Calculated properties

Compound & Space group & System & Theory & Remark & Result \\
\hline
VTiC$_{2}$ & No. 187 & - & DFT (PBEsol) & without LO-TO splitting & highest phonon wavenumber at q = 0 (without LO–TO splitting) 748 cm^-1 \\
Ga$_{4}$InAs$_{4}$P & No. 44 & - & PET-MAD-S 1.6 (machine-learned potential) & - & softest optical mode frequency at q = 0 (negative if unstable) 51.71 cm^-1; lattice thermal conductivity at room temperature, averaged over x, y and z 17.35 W/(m K); directionally averaged lattice thermal conductivity at room temperature without isotope scattering 17.55 W/(m K) \\
Na2RhO2F & P-3m1 & - & DFT (r2SCAN) & - & mass density 5.006 g/cm3; average distance from each atom to its closest neighbor 2.170 Å; lattice parameter along the a axis 3.139 Å; unit cell dimension c 7.772 Å; average distance from the Na site to its 6 nearest neighbors 2.312 Å \\
HfNbO4 & I-4m2 & at 16 GPa & DFT (r2SCAN) & - & volume per atom 12.1 Å3/atom \\
ordered Cd$_{0.25}$Hg$_{0.75}$O & No. 6 & -1% (010) biaxial strain & optB86b-vdW & - & volume per atom 15.5 Å3/atom \\
Ca$_{4}$As$_{2}$BrI & No. 166 & applied [11-20]–[1-100] shear of +1.5% & DFT (PBEsol) & - & energy relative to the unstrained structure 0.493 meV/atom; shearing stress 0.369 GPa \\
AlSc$_{2}$Y$_{3}$N$_{6}$ & No. 156 & - & DFT (PBEsol) & - & formation energy from the elements -1.71 eV per atom \\
GdCuMnGe2 & I-4m2 & -3.6% biaxial strain in the (100) plane, other dimensions held & DFT (r2SCAN) & - & density of states within about 0.2 eV of the Fermi energy 0.401 states/eV per atom; spin polarisation in the vicinity of the Fermi level -36.27 %; maximum local spin moment 7.188 μ_B; energy relative to the unstrained structure 37.88 meV/atom; mean in-plane normal stress in the tension-positive convention -10.39 GPa \\
Ga$_{2}$BaSe$_{2}$Te$_{2}$ & No. 66 & - & DFT (r2SCAN) & - & static dielectric constant κ 10.5 \\
SrZrO$_{3}$ (SZO) & No. 194 & - & rigid-ion Morse (force field) & - & maximum phonon frequency at Γ (simulation cell) 999.0 cm^-1 \\
BaLiSH & No. 129 & - & hybrid DFT (HSE06) & - & calculated band gap E$_{g}$ 3.06 eV \\
ZnHg$_{2}$SSe$_{2}$ & No. 156 & - & TM & - & calculated band gap E$_{g}$ 0.00 eV \\